Calculated properties

W2Mo2S7Se [Cm, #8], -1.2% biaxial strain in the (100) plane | GFN1-xTB (tight binding) (remark: doubtful) | conduction-band effective mass 1.07 m_0
KGaGeO4 [P63, #173] | LDA | conduction-band effective mass 0.39 m_0
Sb4Se3Te3 [Pm, #6], -1% uniaxial strain along [100] | PBE+D3(BJ) (remark: doubtful: the gap is so narrow that the bands may be inverted) | conduction-band effective mass 0.31 m_0
YGaAl4N6 [Cm, #8], -0.5% biaxial strain in the (001) plane | rev-vdW-DF2 | conduction-band effective mass 0.31 m_0
In3GaAl2N6 [P3m1], -3% uniaxial strain along [0001], other dimensions held | PBEsol | conduction-band effective mass 0.12 m_0
HgZn3S4 [P3m1], -0.75% biaxial strain in the (0001) plane | LDA | conduction-band effective mass 0.10 m_0
Y2ScInN4 [Cm, #8] | PW91 | conduction-band effective mass 0.38 m_0
weberite-type Y3TaO7 [C2221, #20], +1% uniaxial strain along [010] | PBEsol | conduction-band effective mass 1.09 m_0
MgZnW2O8 [P2, #3], +2% biaxial strain in the (001) plane | PBEsol | conduction-band effective mass 1.43 m_0
WMo3O8 [P-6m2, #187], +2% uniaxial strain along [1-100], other dimensions held | LDA (remark: doubtful: the gap is so narrow that the bands may be inverted) | conduction-band effective mass 0.64 m_0
B2NP [Cm, #8] | PBEsol | conduction-band effective mass 0.46 m_0
KMgSb [P4/nmm, #129], -4.5% biaxial strain in the (110) plane | PBE | conduction-band effective mass 0.28 m_0
HfZrTi2O8 [C2/m, #12], +0.5% biaxial strain in the (100) plane | r2SCAN | conduction-band effective mass 1.00 m_0
GeSi2 [Cm, #8], +0.75% uniaxial strain along [001] | GFN1-xTB (tight binding) (remark: doubtful: the gap is so narrow that the bands may be inverted) | conduction-band effective mass 0.31 m_0
Zn4HfSnO8 [P2/m, #10], on the lattice of Cd4HfSnO8 | PBEsol | conduction-band effective mass 0.20 m_0
Zn2SeTe [P3m1, #156] | r2SCAN | conduction-band effective mass 0.13 m_0
TiSnSi2O8 [Immm, #71] | PBE+U (remark: doubtful) | conduction-band effective mass 1.77 m_0
CdHgBr2I2 [Pmm2, #25] | PBE+D3(BJ) | conduction-band effective mass 0.25 m_0
PbFe2ZrO6 [R3, #146] | PW91 (remark: doubtful) | conduction-band effective mass 7.73 m_0
Y3Sc2InN6 [Cm], +3% shear strain between [100] and [010] | RPBE (remark: doubtful) | conduction-band effective mass 0.34 m_0
orthorhombic barium carbonate [Pnma, #62] | PBEsol | conduction-band effective mass 0.92 m_0
HZO [Pc, #7], -1.5% biaxial strain in the (001) plane, other dimensions held | r2SCAN | conduction-band effective mass 2.02 m_0
Hf2SnO6 [P-3m1, #164] | PBEsol | conduction-band effective mass 0.59 m_0
Ga3Al3AsP5 [P1], at 0.5 GPa | PBE (remark: doubtful) | conduction-band effective mass 0.47 m_0